{"compound": "elementary step [CH3][N]1[Si]2[N]([CH3])[C]12[CH3]* → cyclo[C(CH3)N(CH3)SiN(CH3)]* on the Ru(10-11) surface", "method": "rev-vdW-DF2", "remark": "further bonds break past the saddle", "magnitude of the imaginary vibrational wavenumber at the saddle point, slab kept rigid [cm-1]": 281, "Q_ads^TS (Bader, net) [e]": -0.02}
{"compound": "OH-terminated SiO2(101) (α-cristobalite, single silanols, 4.9 OH nm⁻²)", "system": "etch step (*CH2)Si(CH3)3 + HF(g) → *CH3 + SiF(CH3)3(g) (HF breaking the last Si-C back bond), 1.63 nm² surface cell", "method": "r2SCAN+rVV10", "remark": "so low a frequency is only rough", "lower bound on the imaginary frequency of the transition state [cm-1]": 71}
{"compound": "β-Si3N4(0001) with 6.0 Si-H and 6.0 NH per nm²", "system": "etch step (*N)2(*NH)SiH + HF(g) → (*N)2SiHF···*NH2 (HF adding across the Si-N back bond (to *NH)), 1.50 nm² cell", "method": "HSE06-D3(BJ)//r2SCAN+rVV10 with a CCSD(T) cluster correction", "remark": "not checked against measurements", "binding energy of the reactant to the surface (negative if bound) [eV]": -0.44, "energy of the product state with respect to the non-interacting reactants [eV]": 0.11}
{"compound": "luzonite AlGa3As4", "space_group": "P-43m", "system": "Mo on the Ga site, chemically ordered alloy", "method": "DD-RSH-CAM", "remark": "less sure for a partly filled d or f shell", "trap level Et − Ev (0/+) [eV]": 0.84, "trap depth Ec − Et (0/+) [eV]": 1.05, "trap level Et − Ev (-/0) [eV]": 1.42, "trap depth Ec − Et (-/0) [eV]": 0.47}
{"compound": "GaSb", "system": "complex of a Ga-site vacancy and a H interstitial defect, most stable geometry for each charge state", "method": "r²SCAN", "remark": "not checked against measurements", "relaxation volume at charge -2, Fermi level at the top of the valence band [Å³]": -12.0, "relaxation volume for q = -2, EF at the CBM [Å³]": -57.2, "slope of defect formation energy vs. (001) biaxial tensile strain, charge state -2, Fermi level at VBM [meV/%]": 46, "rate of change of the formation energy with uniaxial-stress tensile strain along [110], q = -2, Fermi energy at the valence band edge, lowest value over orientations [meV/%]": 17, "formation energy change per unit tensile strain under [110] uniaxial stress, highest value over orientations, q = -2, EF at the valence band maximum [meV/%]": 27}
{"compound": "the gas-phase protolysis Rh(CH3O)F5 + CH3OH → Rh(CH3O)2F4 + HF", "method": "ωB97M-V//ωB97X-D3(BJ)", "quartet-path Eckart tunneling coefficient at the highest TS at 100 °C": 1, "quartet-path Eckart tunneling coefficient at the highest TS at 200 °C": 1, "quartet-path Eckart tunneling coefficient at the highest TS at 300 °C": 1, "quartet-path Eckart tunneling coefficient at the highest TS at 400 °C": 1}
{"compound": "H-passivated Si(100)-2×1 surface made up of H–Si–Si–H dimers", "system": "band of the Si-H stretch of SiH bonded to three Si (5 modes per cell) at the reacting site before the step Si-H* + Hf(MeCp)2Me(OMe) → Si-Hf(MeCp)2(OMe)* + CH4, cell area 1.2 nm²", "method": "rev-vdW-DF2", "d_avg of the bonds involved in the stretching mode [Å]": 1.505}
{"compound": "a-In-Zn-O (cation ratio In:Zn = 1:2)", "system": "In atom (bonded to 5 O; to 6 O without the defect; 2.62 Å from the defect) at an O vacancy with two H 4.1 and 4.2 Å away (charge 0; as two H on metals; the missing O was bonded to 4 In; the metals nearest to the vacant site are In at 2.3 Å, In at 2.6 Å, In at 2.6 Å, In at 2.8 Å and Zn at 3.0 Å)", "method": "r²SCAN", "remark": "such values missed their lab check, which had only other elements; a learned potential made the glass", "indium-115 quadrupolar coupling C_Q [MHz]": 355, "EFG tensor asymmetry": 0.31}
{"compound": "amorphous In-Ga-Zn oxide (In:Ga:Zn = 1:2:1)", "system": "In atom (bonded to 6 O; 2.94 Å from the defect) at an O vacancy (charge 0; the missing O was bonded to 1 In and 2 Ga; nearest metals Ga at 1.5 Å, Ga at 1.8 Å, In at 2.9 Å, In at 2.9 Å and Zn at 3.2 Å)", "method": "r²SCAN", "remark": "not checked against measurements; a learned potential made the glass; with the core hole its sign may differ", "initial-state indium 1s core-electron binding energy minus its mean value in the film without defects [eV]": -0.17, "initial-state ΔBE(In 1s) vs. the same atom without the defect [eV]": 0.15}
{"compound": "a-In-Zn-O (cation ratio In:Zn = 1:5)", "system": "Zn atom (bonded to 4 O; 3.74 Å from the defect) at an O vacancy (charge +2; the missing O was bonded to 1 In and 3 Zn; nearest metals Zn at 2.4 Å, Zn at 2.5 Å, Zn at 2.7 Å, Zn at 3.1 Å and In at 3.1 Å)", "method": "HSE06 on r2SCAN geometries", "remark": "such values missed their lab check; a learned potential made the glass; includes a lasting rearrangement of the glass", "C_Q (e²qQ/h) of ⁶⁷Zn [MHz]": -18.7}
{"compound": "SiH4* → SiH3* + H* step on Si-terminated Mo3Si(110) at a PF3 precoverage of 3.7 nm⁻²", "system": "surface cell area 1.35 nm²", "method": "rev-vdW-DF2", "remark": "this method missed its lab check on clean surfaces' barriers; the layer rearranges into a higher form than its reference, and a lower one may exist", "barrier height from the adsorbed reactant to the transition state [eV]": 0.20, "reverse activation barrier from the separately adsorbed products [eV]": 0.04, "apparent activation energy relative to the gas-phase reactant [eV]": -0.82, "change in transition-state energy from the clean surface, with both energies relative to the gas [eV]": 0.38}
{"compound": "interstitially incorporated Mo in amorphous TeO2", "system": "averaged over the lowest-energy site in each cell", "method": "HSE06 on r2SCAN geometries", "remark": "not checked against measurements; a learned potential made the glass", "trap level Et − Ev (5+/6+) [eV]": 1.36, "trap level Et − Ev (3+/5+) [eV]": 1.86}
{"compound": "pristine α-Al2O3(0001)", "system": "reaction AlCl3* + N2H4(g) → AlCl3(N2H4)* at a top Al atom (originally bonded to 3 O), 1.37 nm² surface cell", "method": "RPBE//r2SCAN+rVV10", "remark": "not checked against measurements; a state may be metastable", "reaction energy of the ligand's uptake [eV]": 1.60}
{"compound": "CH3C(CH)NCHCH* → CH3CCH* + CHCHN* step on the Ni/Si-terminated NiSi(010) slab (bulk axes ordered b < a < c)", "method": "r2SCAN+rVV10//rev-vdW-DF2", "remark": "the same calculation in rev-vdW-DF2 missed its lab check", "barrier height from the adsorbed reactant to the transition state [eV]": 1.22}
{"compound": "adsorbate-free Cu(111)", "system": "reaction C5H5* → C5H4* + H* (ligand's decomposition on a metal; following CpH → C5H5* + H), 0.88 nm² surface cell", "method": "RPBE//r2SCAN+rVV10", "ΔE‡ [eV]": 1.94, "reverse activation energy [eV]": 0.73}
{"compound": "the aqueous oxidation of the Si-Ge bond of SiH2(GeH3)-GeH3 (a cluster model of SiGe) by Br2", "system": "3 further explicit waters, etchant at 1 mol/L, one-step oxidation", "method": "ωB97M-V/C-PCM//B3LYP-D4", "remark": "this method missed its lab check; ωB97M-V's barriers for Ge and SiGe are far above those from measured etch rates", "Gibbs free energy barrier at 25 °C (largest rise from the reactants or any preceding minimum) [kJ/mol]": 123.2, "log10 of the Eyring rate constant per bond (s⁻¹) at 25 °C and 1 M etchant": -8.8}
{"compound": "4H-SiC", "system": "complex of Mg on the Si site and S on the C site, 4H phase, +1 charge state, C_3v configuration", "method": "r²SCAN", "Mg–C separation averaged over 3 neighbours of the defect's magnesium atom (96-site supercell, single-k-point sampling) [Å]": 2.039, "total spin magnetic moment [Bohr magnetons]": 1}
{"compound": "bilayer of GaSe-type Ga2SSe (S-Ga-Ga-Se from the bottom) on GaS in AbbA BccB stacking", "system": "stacking notation starts at the bottom, capitals mark anions, common in-plane lattice imposed on the layers", "method": "HSE06 on r2SCAN+rVV10 geometries", "remark": "not checked against measurements", "calculated band gap [eV]": 2.76}
{"compound": "monoclinic HfO2", "system": "complex of W on the Hf site and Y on the Hf site, charge -1, spin 1, about C1 symmetry, nucleus: Y with 7 O at 2.17 to 2.36 Å, part of the defect, 3.31 Å from the atom with the most spin", "method": "PBEsol on HSE06 geometries", "remark": "hardly checked against measurements for such a metal; the isotropic part lacks core polarization", "A_iso(⁸⁹Y) [MHz]": -1.61, "anisotropic ⁸⁹Y hyperfine parameter b (A∥ = a + 2b) [MHz]": -0.16}
{"compound": "a single Au adatom on Rh(110)", "method": "transition-state theory on PBEsol", "remark": "the same calculation in r2SCAN+rVV10 missed its lab check on barriers", "adatom hop rate per path along the second-easiest diffusion direction at 25 °C [s⁻¹]": 4.9e-08, "adatom hop rate per path along the second-easiest diffusion direction at 100 °C [s⁻¹]": 0.00044, "adatom hop rate per path along the second-easiest diffusion direction at 250 °C [s⁻¹]": 14, "adatom hop rate per path along the second-easiest diffusion direction at 400 °C [s⁻¹]": 4500}
{"compound": "chlorine-passivated Si0.5Ge0.5(100)-2×1 surface (one Cl on each dimer atom)", "system": "Ga atom (in C2H6Ga; bonded to 2 C, and to 2 Cl of the surface) of reacted GaMe3 (split into C2H6ClGa (with Cl from the slab, on Cl) and CH3 (on Ge)), adsorption density 0.82 nm⁻²", "method": "PBEsol ΔSCF on r2SCAN+rVV10 geometries", "remark": "not checked against measurements; one random arrangement of the alloy; other products may be lower", "Ga 2p3/2 XPS chemical shift vs. Ga bonded to 3 C in gas-phase TMGa [eV]": -0.28}
{"compound": "O vacancy near the a-Al2O3/monolayer-MoS2 interface", "system": "site in the amorphous Al2O3 film, 3.7 Å off interface 1, CN = 3 (Al)", "method": "HSE06+D3(BJ)", "remark": "one site in one model; one charge is only metastable; includes a wider rearrangement of the stack; the defect moves or rebonds away from this site; not converged with the cell's size; a lower structure may be missing; this method missed its lab check; includes rebonding", "Franck–Condon level for the +1 → +2 charge change, measured up from the VBM of monolayer MoS2 [eV]": 1.01, "lattice relaxation energy following the vertical +1 → +2 transition [eV]": 2.80, "configuration coordinate displacement ΔQ for the +2/+1 transition [amu^½ Å]": 11.1}
{"compound": "α-In2Se3-type In2Te3 monolayer", "system": "in a form with sixfold metals and the middle anion centred (AbCaB), on its own relaxed lattice", "method": "r²SCAN", "remark": "not checked against measurements", "relative energy with respect to the polar structure [meV per 5-atom cell]": 223.14}
{"compound": "the reaction Co(Me-amd)2(g) + 2 SiH2I2(g) → CoSi2(s) + 2 C2H2(g) + 4 HCN(g) + 7 H2(g) + 2 I2(g)", "system": "Me-amd: N,N'-dimethylacetamidinate", "method": "optB88-vdW//rev-vdW-DF2", "remark": "this method missed its lab check, putting depositions too far uphill", "reaction energy (electronic) [eV]": 12.06, "Gibbs free energy change at 200 °C for gaseous reactants and products each at 1 bar [eV]": 2.94, "Gibbs free energy change at 300 °C for gaseous reactants and products each at 1 bar [eV]": 1.39, "Gibbs free energy change at 400 °C for gaseous reactants and products each at 1 bar [eV]": -0.19}